1. β-Si3N4(0001) with respective NH2 and NH surface densities of 6.0 and 6.0 nm⁻², reaction Al-N-H* + AlMe3 → Al-N-AlMe2* + CH4 (next cycle's ligand exchange; following N-H* + AlMe3 → N-AlMe2* + CH4 and then N-AlMe2* + NH3 → N-AlMe(NH2)* + CH4 and then N-AlMe(NH2)* + NH3 → N-Al(NH2)2* + CH4; the grafted Al is bonded to one N and two NH2 of the surface), calculated in a cell of 1.50 square nanometers: r²SCAN+rVV10 (remark: other bonds change too; charges from the smooth valence density) Bader atomic charge on the reacting N centre at the saddle point -1.54 e, Bader atomic charge on the reacting H centre at the saddle point 0.35 e, Bader atomic charge on the reacting Al centre at the saddle point 2.33 e, Bader atomic charge on the reacting C centre at the saddle point -0.51 e
2. clean GaN(11-20), reaction PH3(g) → PH2* + H* (dissociative adsorption; PH2 goes to the Ga atom and H to the N atom) at two bonded surface atoms (bare Ga and bare N), 1.14 nm² cell: r²SCAN+rVV10 (remark: charges from the smooth valence density) Bader atomic charge on the reacting N centre at the saddle point -1.51 e, Bader atomic charge on the reacting Ga centre at the saddle point 1.49 e, Bader atomic charge on the reacting P centre at the saddle point 0.75 e, Bader atomic charge on the reacting H centre at the saddle point 0.20 e
3. otherwise bare AlN(10-10), reaction Ga(C2H5)3(g) + NH2* → NH(Ga(C2H5)2)* + C2H6(g) (exchange with a surface group; the two bonds swap partners) at a surface Al atom, H on an adjacent N, 1.23 nm² surface cell: r²SCAN+rVV10 (remark: crowded by its periodic images) Bader net atomic charge on the reacting N atom, transition state -1.64 e, Bader net atomic charge on the reacting H atom, transition state 0.35 e, Bader net atomic charge on the reacting Ga atom, transition state 1.43 e, Bader net atomic charge on the reacting C atom, transition state -0.36 e